Simulation summary

We ran r²SCAN on Ru impurity at the fcc-Cu Σ13(510)[001] STGB (substitutional at a Cu site 2.2 Å from the GB plane, one solute per 0.98 nm²) (remark: this method missed its lab check) and found that its dopant or impurity segregation energy, bulk Cu substitutional site as zero (negative if trapped) is -0.01 eV.